Calculated properties

* W3Mo (space group P21/m), (010) surface, 8.9 Å film: EAM (force field) surface energy σ 2.5 J m⁻²
* Hf3Zr (space group P-6m2), (11-20) surface, 8.0 Å film: PET-OMat-S (machine-learned potential) surface energy σ 1.8 J m⁻²
* (0001)-oriented intermetallic Cu3Sn surface (space group P63/mmc, No. 194), film thickness 6.4 Å: PBEsol surface energy σ 1.2 J m⁻²
* (010)-oriented Al5As2P2Sb surface (space group Imm2, No. 44), film thickness 8.1 Å: LDA surface energy σ 0.9 J m⁻²
* scandium aluminum nitride (Sc3Al2N5) (space group I4/mmm, No. 139), (110) facet, film thickness 4.3 Å: optB88-vdW (remark: doubtful: it includes the strain energy of another functional's geometry) surface energy σ 1.4 J m⁻²
* (110)-oriented Lu2O7Si2 surface (space group C2/m, No. 12), film thickness 10.6 Å: MACE-MPA-0 (machine-learned potential) surface energy σ 1.0 J m⁻²
* (11-20)-oriented LiNiOS surface (space group P3m1, No. 156), film thickness 6.0 Å: BLYP surface energy σ 0.1 J m⁻²
* (100)-oriented intermetallic NbNiAl2 surface (space group I-4m2, No. 119), film thickness 3.8 Å: PBEsol surface energy σ 1.9 J m⁻²
* (001)-oriented GeNiPdSi surface (space group P21, No. 4), film thickness 11.1 Å: r2SCAN+rVV10 (remark: doubtful: it includes the strain energy of another functional's geometry) surface energy σ 1.3 J m⁻²
* (001)-oriented B20 CoSi surface, film thickness 13.2 Å: MACE-MPA-0+D3(BJ) (machine-learned potential) surface energy σ 2.9 J m⁻²
* hafnium zirconium selenide (HfZrSe4) (space group R-3m, No. 166), (11-20) facet, film thickness 9.9 Å: PBEsol surface energy σ 0.0 J m⁻²
* (010)-oriented intermetallic Hf2Ti7 surface (space group Amm2, No. 38), film thickness 6.8 Å: LDA surface energy σ 2.4 J m⁻²